- Ti2CrCN2 [I4mm, tetragonal]: r2SCAN+rVV10 (remark: not the ground state) density of states within about 0.4 eV of the Fermi level 0.242 states/eV per atom, spin polarisation near the Fermi level -25.53 %, largest spin moment on one atom 2.391 μB
- Nb3WSeTe7 [Cm], neutral Te interstitial, 36-atom cell: HSE density of states within about 0.4 eV of the Fermi level 0.468 states/eV per atom
- BaAu2GaGe [Cmme], Cu substituting for Ga, 1 in 6: r²SCAN density of states within about 0.4 eV of the Fermi level 0.478 states/eV per atom
- cubic Laves phase LaAl2: r2SCAN+D3(BJ) density of states within about 0.4 eV of the Fermi level 0.554 states/eV per atom
- Zr5Sn4 [P63/mcm, hexagonal], Ti substitutional on Zr (7-fold site), site fraction 1/20: HSE density of states within about 0.4 eV of the Fermi level 0.447 states/eV per atom
- fcc Fe [Fm-3m], Sb substituting for Fe, 1 in 27: LDA density of states within about 0.4 eV of the Fermi level 1.644 states/eV per atom, spin polarisation near the Fermi level -23.81 %, net spin moment of the cell 63.11 μB, largest spin moment on one atom 2.487 μB
- Nb3Au2 [I4/mmm, tetragonal], Co substitutional on Au, site fraction 1/10: r²SCAN density of states within about 0.4 eV of the Fermi level 0.690 states/eV per atom
- Ti2NbCN2 [I4/mmm], neutral C interstitial, 30-atom cell: r²SCAN density of states within about 0.4 eV of the Fermi level 0.342 states/eV per atom
- LaCo2SiP [I4mm], neutral P vacancy, 25-atom cell: r²SCAN density of states within about 0.4 eV of the Fermi level 0.642 states/eV per atom, spin polarisation near the Fermi level 6.49 %, net spin moment of the cell 6.158 μB, largest spin moment on one atom 0.714 μB
- Ag5In2Sn [Pmmm, orthorhombic], neutral antisite Ag on the Sn sublattice, calculated in a cell of 32 atoms: r²SCAN (remark: doubtful: the k-mesh, or the interpolation on it, may be too coarse) density of states within about 0.4 eV of the Fermi level 0.300 states/eV per atom
- Pd5Au7 [C2/m]: r²SCAN density of states within about 0.4 eV of the Fermi level 0.581 states/eV per atom
- YNi2GeP [I4mm, tetragonal], neutral antisite Y on the Ni sublattice, calculated in a cell of 25 atoms: HSE density of states within about 0.4 eV of the Fermi level 0.271 states/eV per atom